Within MVS, MgMnSi (P4/nmm) (+1.2% uniaxial strain along [001]) is found to have a magnetic moment of 0.9 μ_B/atom. InAl₄NSb₄ (I4̄) (at 1 GPa) was studied in DFT-PBEsol, where its directional harmonic mean hole mass ⟨1/mh*⟩⁻¹ equals 0.501 m_e, its polycrystalline shear modulus in the Voigt-Reuss-Hill approximation equals 31.80 GPa, its Hill-averaged Young's modulus equals 82.98 GPa, its stiffness matrix element C11 equals 105.6 GPa and its stiffness matrix element C12 equals 49.02 GPa. Within DFT-PBEsol, PtZn₂Ge (P6₃/mmc) (-1.5% biaxial strain in the (0001) plane) is found to have a calculated VBM–CBM gap of 0.0 eV. Within DFT-PBEsol, PbNb₆O₁₆ (Amm2) (remark: without LO-TO splitting) is found to have a highest phonon wavenumber at q = 0 (without LO–TO splitting) of 855 cm^-1. Re₃Pt₁₂Cu (P4/mmm) (+4.5% shear strain between [001] and [100]) was studied in DFT-PBEsol, where its DOS within ~0.4 eV of EF equals 1.140 states/eV per atom, its strain energy per atom equals 12.80 meV atom⁻¹ and its τ_shear equals 6.259 GPa. Within DFT-PBEsol, Sn₄Si₃ (R3m) (-1% biaxial strain in the (0001) plane) is found to have an average volume per atom of 28 A^3/atom. Within r2SCAN+D3(BJ), TaW₂S₆ (Cm) (-1.6% uniaxial strain along [010]) is found to have a lattice constant a of 12.31 angstrom, a lattice constant b of 3.178 angstrom, a lattice constant c of 9.631 angstrom, a ρ_calc of 7.553 g/cc, an average nearest-neighbor distance ⟨dNN⟩ of 2.410 angstrom and a d_min(Ta–first shell) of 2.428 angstrom. NbP₆O₁₂ (R3̄) (+2.4% biaxial strain in the (0001) plane) was studied in DFT (LDA), where its calculated VBM–CBM gap equals 0.0 eV. Within DFT (r2SCAN), HfTa₂AlC₃ (R3m) is found to have a ρ_calc of 11.50 g/cc, an average nearest-neighbor distance ⟨dNN⟩ of 2.178 angstrom, a lattice constant a of 3.146 angstrom, a lattice constant c of 30.49 angstrom and a ⟨d⟩ from the Al site to its 3 NNs of 2.053 angstrom. Measurements on Al (Fm-3m) at ambient pressure find a band gap of 0 eV (a metal, no gap). Within DFT-PBEsol, hexagonal close-packed aluminum (at 5 GPa) is found to have a calculated VBM–CBM gap of 0.0 eV. Mg₂Cd₂SSe₂Te (Amm2) was studied in DFT (r2SCAN), where its directional harmonic mean hole mass ⟨1/mh*⟩⁻¹ equals 0.411 m_e. Within HSE06+D3(BJ), C3H5Cl5NNb (Pna21) is found to have a calculated VBM–CBM gap of 3.7 eV. Within hybrid DFT (HSE06), Sn₃Ge₁₂C (P3m1) (remark: doubtful: it includes the strain energy of another functional's geometry) is found to have an E_form of 0.3 eV atom⁻¹. Within r2SCAN+D3(BJ), TiMo₂TaS₈ (P6̄m2) is found to have a DOS within ~0.4 eV of EF of 0.290 states/eV per atom. In₂Ga₅P₇ (R3m) was studied in DFT (r2SCAN), where its CBM effective mass equals 0.19 m_e. Within vdW-DF3-opt1, AuPbSeF (P4/nmm) is found to have a directional harmonic mean hole mass ⟨1/mh*⟩⁻¹ of 0.365 m_e, a polycrystalline shear modulus in the Voigt-Reuss-Hill approximation of 23.89 GPa, a Hill-averaged Young's modulus of 64.60 GPa, a stiffness matrix element C11 of 115.4 GPa and a stiffness matrix element C12 of 65.05 GPa. Within DFT-PBEsol, Cs₄Ca₄AsPSb₂ (Aem2) (at 1.5 GPa) (remark: doubtful) is found to have a directional harmonic mean hole mass ⟨1/mh*⟩⁻¹ of 1.828 m_e. Within r2SCAN-L, Nb₂V₂PdIn (Cmm2) (-2.4% uniaxial strain along [010]) is found to have a DOS within ~0.4 eV of EF of 0.826 states/eV per atom. TaSn₂SSe₅ (P3m1) (-1.5% biaxial strain in the (0001) plane) was studied in rev-vdW-DF2, where its DOS within ~0.2 eV of EF equals 0.270 states/eV per atom, its strain energy per atom equals 4.800 meV atom⁻¹ and its mean in-plane stress σ∥ (positive = tensile) equals -2.171 GPa. LaVS4 (I41/a) was studied in AM05, where its E_form equals -1.3 eV atom⁻¹. Ni3CuAl2 (P3m1) (+2.4% biaxial strain in the (11-20) plane) was studied in hybrid DFT (HSE06), where its calculated VBM–CBM gap equals 0.0 eV. Within MACE-MPA-0 (machine-learned potential), Ir₂Ni (P3̄m1) (-0.75% biaxial strain in the (11-20) plane) is found to have a strain energy per atom of 2.783 meV atom⁻¹ and a mean in-plane stress σ∥ (positive = tensile) of -4.462 GPa. Within DFT (r2SCAN), CoFeBi2O8 (Cmmm) is found to have a longest Co bond length in the first coordination shell of 2.081 angstrom. Within DFT-PBEsol, LaCuPb (P63mc) is found to have an average volume per atom of 24 A^3/atom.